First-principles data

Sc7Sn in Fm-3m was studied in r2SCAN meta-GGA, where its calculated energy gap including spin-orbit interaction equals 0.00 eV.
Ca2Ga5Sn in Cmcm was studied in r2SCAN meta-GGA, where its calculated energy gap including spin-orbit interaction equals 0.00 eV.
the gold bismuth antimonide Au3BiSb in #2 was studied in HSE06 hybrid DFT, where its calculated energy gap including spin-orbit interaction equals 0.00 eV.
the Mg-Hf-Ni compound MgHfNi2 in #225 was studied in r2SCAN meta-GGA, where its calculated energy gap including spin-orbit interaction equals 0.00 eV.